compound  space group  theory  result
As2 Sr1 Zn2  I4/mmm  DFT-r2SCAN  hole mass (in the ab plane) 1.4 m_e; hole mass (along c) 0.11 m_e
Bi1 K1 Mg1  P4/nmm  r2SCAN+rVV10  hole mass (in the ab plane) 0.35 m_e
Cu1 F6 Tl3  R$\bar{3}$m  DFT-r2SCAN  hole mass (in the ab plane) 0.88 m_e; hole mass (along c) 0.45 m_e
Fe1 Na2 O6 Re1  R$\bar{3}$  r2SCAN+U  hole mass (in the ab plane) 4.3 m_e; hole mass (along c) 2.2 m_e